With r²SCAN, we obtain for tetragonal OsBe<sub>3</sub> (I4/mmm, tetragonal) a band gap E<sub>g</sub> neglecting spin-orbit coupling (r2SCAN) of 0.07 eV.
With r²SCAN, we obtain for monoclinic C<sub>11</sub>H<sub>16</sub>O<sub>2</sub> (P2<sub>1</sub>, monoclinic) a band gap E<sub>g</sub> neglecting spin-orbit coupling (r2SCAN) of 3.52 eV.
Calculations on InBaF5 (Immm) with r²SCAN yield a band gap E<sub>g</sub> neglecting spin-orbit coupling (r2SCAN) of 5.94 eV.
Calculations on monoclinic C<sub>12</sub>H<sub>13</sub>NOS (P2<sub>1</sub>, monoclinic) with r²SCAN yield a band gap E<sub>g</sub> neglecting spin-orbit coupling (r2SCAN) of 2.92 eV.